Task: estimate the r2SCAN result for alpha-CdO$_{4}$S (at p = 4 GPa).
Answer: Hill shear modulus 34.18 GPa, Hill-averaged Young's modulus 92.07 GPa, Hill-averaged Poisson ratio 0.347, polycrystalline longitudinal elastic wave velocity v$_{l}$ 5.425 km s⁻¹ and polycrystalline transverse sound velocity 2.628 km s⁻¹

Task: estimate the PBEsol result for rhombohedral ordered Hg$_{0.2}$Cd$_{0.8}$Se [R3m].
Answer: Hill shear modulus 15.10 GPa, Hill-averaged Young's modulus 41.28 GPa, elastic tensor component C$_{11}$ 77.10 GPa, elastic tensor component C$_{12}$ 41.89 GPa, elastic tensor component C$_{13}$ 36.96 GPa and elastic tensor component C$_{33}$ 81.08 GPa

Q: What does PET-OMat-S (machine-learned potential) give for Sc3RuAg2 [P4/mmm]?
A: The Hill shear modulus is 38.60 GPa, the Hill-averaged Young's modulus is 101.6 GPa, the elastic tensor component C$_{11}$ is 150.0 GPa, the elastic tensor component C$_{12}$ is 66.02 GPa, the elastic tensor component C$_{13}$ is 70.25 GPa and the elastic tensor component C$_{33}$ is 119.7 GPa.

Q: What does PET-OMAD-S (machine-learned potential) give for tetragonal AgMg$_{4}$Rh [P4/mmm]?
A: The Hill shear modulus is 34.36 GPa, the Hill-averaged Young's modulus is 87.00 GPa, the elastic tensor component C$_{11}$ is 103.2 GPa, the elastic tensor component C$_{12}$ is 57.83 GPa, the elastic tensor component C$_{13}$ is 51.03 GPa and the elastic tensor component C$_{33}$ is 61.38 GPa.

Task: estimate the PBEsol result for CdHgZn2Te3Se [Cm].
Answer: Hill shear modulus 17.90 GPa, Hill-averaged Young's modulus 47.70 GPa, highest Γ-point phonon frequency of the simulation cell 195.8 1/cm, ΔH$_{mix}$ relative to CdHgZn$_{2}$Te$_{4}$ (Cm) and CdHgZn$_{2}$Se$_{4}$ (Cm) 8.511 meV per atom, Hill-averaged Poisson ratio 0.333 and polycrystalline longitudinal elastic wave velocity v$_{l}$ 3.351 km s⁻¹

Q: What does HISS give for monoclinic ordered AgScS$_{0.5}$Se$_{1.5}$ [C2]?
A: The Hill shear modulus is 10.14 GPa, the Hill-averaged Young's modulus is 28.53 GPa, the highest Γ-point phonon frequency of the simulation cell is 351.5 1/cm, the Hill-averaged Poisson ratio is 0.407, the polycrystalline longitudinal elastic wave velocity v$_{l}$ is 3.823 km s⁻¹ and the polycrystalline transverse sound velocity is 1.513 km s⁻¹.

Task: estimate the PBEsol result for monoclinic K$_{2}$RbSc$_{3}$Se$_{6}$ [Cm].
Answer: Hill shear modulus 25.51 GPa, Hill-averaged Young's modulus 63.90 GPa, Hill-averaged Poisson ratio 0.253, polycrystalline longitudinal elastic wave velocity v$_{l}$ 4.319 km s⁻¹ and polycrystalline transverse sound velocity 2.485 km s⁻¹

Q: What does PET-OMat-S (machine-learned potential) give for tetragonal Mg$_{2}$NiZn [P4/mmm]?
A: The Hill shear modulus is 32.10 GPa, the Hill-averaged Young's modulus is 83.56 GPa, the elastic tensor component C$_{11}$ is 130.3 GPa, the elastic tensor component C$_{12}$ is 14.85 GPa, the elastic tensor component C$_{13}$ is 64.79 GPa and the elastic tensor component C$_{33}$ is 81.26 GPa.

Q: What does PET-MAD-S 1.6 (machine-learned potential) give for monoclinic ordered Rb$_{0.4}$Li$_{0.6}$I [C2/m]?
A: The Hill shear modulus is 6.82 GPa, the Hill-averaged Young's modulus is 17.39 GPa, the highest Γ-point phonon frequency of the simulation cell is 301.6 1/cm, the Hill-averaged Poisson ratio is 0.275, the polycrystalline longitudinal elastic wave velocity v$_{l}$ is 2.409 km s⁻¹ and the polycrystalline transverse sound velocity is 1.343 km s⁻¹.

Task: estimate the MACE-MPA-0 (machine-learned potential) result for monoclinic Al$_{2}$In$_{4}$NP$_{5}$ [Pm].
Answer: Hill shear modulus 33.99 GPa, Hill-averaged Young's modulus 89.69 GPa, Hill-averaged Poisson ratio 0.320, empirically predicted hardness H$_{V}$ 5.132 GPa, polycrystalline longitudinal elastic wave velocity v$_{l}$ 5.519 km s⁻¹ and polycrystalline transverse sound velocity 2.842 km s⁻¹

Task: estimate the MACE-MPA-0 (machine-learned potential) result for orthorhombic Ca$_{3}$O$_{4}$Zn [Cmmm].
Answer: Hill shear modulus 48.33 GPa, Hill-averaged Young's modulus 126.6 GPa, Hill-averaged Poisson ratio 0.309, polycrystalline longitudinal elastic wave velocity v$_{l}$ 6.660 km s⁻¹, polycrystalline transverse sound velocity 3.500 km s⁻¹ and Debye temperature Θ$_{D}$ from the average sound velocity 493.9 K

Task: estimate the PET-OMAD-S (machine-learned potential) result for tetragonal AlInZn [P4/nmm].
Answer: Hill shear modulus 23.19 GPa, Hill-averaged Young's modulus 61.61 GPa, elastic tensor component C$_{11}$ 88.27 GPa, elastic tensor component C$_{12}$ 48.01 GPa, elastic tensor component C$_{13}$ 41.88 GPa and elastic tensor component C$_{33}$ 97.87 GPa